Within r2SCAN, the (112) intermetallic RuIr3 surface in I4/mmm is found to have a *H2O adsorption energy ΔE from r2SCAN of -0.67 eV, a *NH3 adsorption energy ΔE from r2SCAN of -1.20 eV and a r2SCAN adsorption energy difference (H2O minus NH3) of 0.539 eV. Within r2SCAN, a (11-20) slab of barium vanadium oxide Ba5V5O14 in P-3m1 is found to have a *H2O adsorption energy ΔE from r2SCAN of -1.08 eV. The (131) surface of PrCuSn2 in Cmcm was studied in r2SCAN, where its *H2O adsorption energy ΔE from r2SCAN equals -0.81 eV, its *NH3 adsorption energy ΔE from r2SCAN equals -0.95 eV and its r2SCAN adsorption energy difference (H2O minus NH3) equals 0.14 eV. Within r2SCAN, the (001) γ-CuTi-type ZrAg surface is found to have a *H2O adsorption energy ΔE from r2SCAN of -0.30 eV, a *NH3 adsorption energy ΔE from r2SCAN of -0.44 eV and a r2SCAN adsorption energy difference (H2O minus NH3) of 0.14 eV. Within r2SCAN, the (110) surface of FeCuAl in P4/nmm is found to have a *H2O adsorption energy ΔE from r2SCAN of -0.44 eV, a *NH3 adsorption energy ΔE from r2SCAN of -0.80 eV and a r2SCAN adsorption energy difference (H2O minus NH3) of 0.362 eV. the (101) intermetallic Ag6ZnIn3 surface in P21/m was studied in r2SCAN, where its *H2O adsorption energy ΔE from r2SCAN equals -0.25 eV, its *NH3 adsorption energy ΔE from r2SCAN equals -0.46 eV and its r2SCAN adsorption energy difference (H2O minus NH3) equals 0.216 eV. A (102) slab of ditungsten carbide (W2C) in Pbcn (slab: large) was studied in r2SCAN, where its *H2O adsorption energy ΔE from r2SCAN equals -1.14 eV, its *NH3 adsorption energy ΔE from r2SCAN equals -1.42 eV and its r2SCAN adsorption energy difference (H2O minus NH3) equals 0.282 eV. Within r2SCAN, the (010) intermetallic MoIr2 surface in Pnma is found to have a *H2O adsorption energy ΔE from r2SCAN of -0.91 eV, a *NH3 adsorption energy ΔE from r2SCAN of -1.31 eV and a r2SCAN adsorption energy difference (H2O minus NH3) of 0.406 eV.